Crystal; Symmetry; Case; Functional; Remark; Result
AgZn₇Pt; Fmm2, no. 42; -; r2SCAN+rVV10; -; average volume per atom 14 Å^3/atom
W2S3; P21/m; -0.5% biaxial strain in the (001) plane; DFT-PBEsol; -; "DOS within ~0.2 eV of EF 0.402 states/eV per atom; energy difference ΔE with respect to the unstrained lattice 0.656 meV atom⁻¹; mean biaxial stress (tension positive) -1.153 GPa"
Mg6Te5Se; C2/m; -1.2% uniaxial strain along [010]; WC; -; "directionally averaged hole effective mass (harmonic mean) 0.325 m_e; energy difference ΔE with respect to the unstrained lattice 0.972 meV atom⁻¹; tension-positive uniaxial stress -0.998 GPa"
Au2Ni2TeO6; C2/m; on the lattice of Ag2Ni2TeO6; DFT-PBEsol; -; calculated VBM–CBM gap 0.0 eV
Pd₂Cr; P2₁/m, no. 11; -2.4% (001) biaxial strain; DFT-PBEsol; -; "lattice parameter a 3.670 angstrom; cell length b 3.813 angstrom; unit cell dimension c 6.172 angstrom; density 10.66 g/cm3; nearest-neighbor distance averaged over all atoms 2.643 angstrom; shortest bond length from Pd to its first coordination sphere 2.639 angstrom"
FeMn₂Ba₃O₉; P3m1, no. 156; +1.5% (0001) biaxial strain, out-of-plane dimension fixed; DFT-r2SCAN; -; "nearest-neighbor distance averaged over all atoms 2.047 angstrom; shortest bond length from Fe to its first coordination sphere 1.892 angstrom; maximum first-shell bond length around iron 2.189 angstrom"
MgHg4Zn3Se8; P3m1; on the lattice of MgHg4Zn3S8; DFT-HSE06; -; calculated smallest direct gap 1.184 eV
BiCd₂AcO₆; R3, no. 146; -2.4% (0001) biaxial strain; mBJ; -; directionally averaged hole effective mass (harmonic mean) 3.175 m_e
TaFeNi2; P4/mmm; -; SevenNet-l3i5 (machine-learned potential); without LO-TO splitting; top zone-centre optical mode 271 cm^-1
CdSr₅; P4/mmm, no. 123; -; DFT-PBEsol; without LO-TO splitting; top zone-centre optical mode 109 cm^-1
PtSnNbS₆; P3m1, no. 156; -; r2SCAN+rVV10; -; average volume per atom 21 Å^3/atom
PbHfO3; Ima2; +1.5% shear strain between [001] and [010]; DFT-HSE06; -; "nearest-neighbor distance averaged over all atoms 2.112 angstrom; shortest bond length from O to its first coordination sphere 2.019 angstrom; maximum first-shell bond length around oxygen 2.514 angstrom"
Mg2In3; R-3m; -; DFT-r2SCAN; -; DOS within ~0.2 eV of EF 0.339 states/eV per atom
PbInZn₄Hf₆; I4/mmm, no. 139; +3% (001) biaxial strain; DFT-HSE06; doubtful; energy difference ΔE with respect to the unstrained lattice 15.11 meV atom⁻¹
FeOsBaO₆; P3̄1m, no. 162; -; PBEsol+DMFT; -; "largest screened d-shell local moment in the paramagnetic phase 2.952 μ_B; largest instantaneous d-shell moment m_inst 3.206 μ_B"
monoclinic CBr₄; -; pressurized to 6 GPa; DD-RSH-CAM; -; calculated VBM–CBM gap 4.2 eV
ZnPb₄SeTe₄; Cm, no. 8; -; PET-MAD-S 1.6 (machine-learned potential); -; average volume per atom 34 Å^3/atom
Pb3Hg2S2Te3; Cm; -0.8% uniaxial strain along [010]; DFT-PBEsol; -; "maximum first-shell bond length around tellurium 3.247 angstrom; mean ε_trans 0.285 %"
CS2; Cmce; at 2 GPa; PBEsol+D3; doubtful; directionally averaged hole effective mass (harmonic mean) 0.955 m_e
1T-ZrTe₂; P3̄m1, no. 164; +2% uniaxial deformation along [112̄0], cell otherwise fixed; HSE06+D3(BJ); -; DOS within ~0.2 eV of EF 0.105 states/eV per atom
alpha-tetrathiafulvalene (C6H4S4); P21/c; at 2 GPa; r2SCAN+D3(BJ); -; calculated VBM–CBM gap 1.2 eV
AlAu₂BSe₄; I4̄, no. 82; -; PET-OMAD-S+D3(BJ) (machine-learned potential); without LO-TO splitting; top zone-centre optical mode 555 cm^-1
Pd₂Co; C2/m, no. 12; FM; LAK; doubtful: it includes the strain energy of another functional's geometry; ΔEf 0.0 eV atom⁻¹
MnZn2InN; P4/mmm; -; DFT-PBEsol; -; ΔEf 0.2 eV atom⁻¹